a-HfO<sub>2</sub>/1L-WSe<sub>2</sub> heterostructure, Se vacancy with added 2 F (charge -2; 1.2 Å into the monolayer WSe2 from the interface; nearest its centre are F at 1.1 Å, F at 1.4 Å and W at 2.7 Å) in a stack by PBEsol on HSE06+D3(BJ) geometries (remark: atoms' shifts narrowly missed their lab check; one small model of the interface) => defect-induced Se 3d BE shift in the initial-state approximation (one atom, 3.8 Å from the defect center) -0.46 eV, defect-induced O 1s BE shift in the initial-state approximation (one atom, 4.0 Å from the defect center) -0.36 eV, defect-induced O 1s BE shift in the initial-state approximation (one atom, 4.2 Å from the defect center) -0.38 eV, defect-induced W 4f BE shift in the initial-state approximation (one atom, 4.5 Å from the defect center) -0.30 eV, defect-induced Hf 4f BE shift in the initial-state approximation (one atom, 4.6 Å from the defect center) -0.18 eV, defect-induced O 1s BE shift in the initial-state approximation (one atom, 5.0 Å from the defect center) -0.78 eV